According to AM05, SbAs3 [R3m] has a cell volume per atom of 24.0 Å3/atom.
At the PBEsol level, the (110) facet of orthorhombic HfTiGe2Si2 [F222] (film thickness 6.5 Å) shows an electron work function of 4.64 eV.